Within r²SCAN, a 2D form of ScAlCl6 (+3% biaxial strain in its plane) is found to have an average distance from each atom to its closest neighbor of 2.368 Å, a vertical distance between the top and bottom atoms of 2.695 Å, a shortest bond length from Al to its first coordination sphere of 2.346 Å and a distance from Al to its farthest first-shell neighbor of 2.346 Å.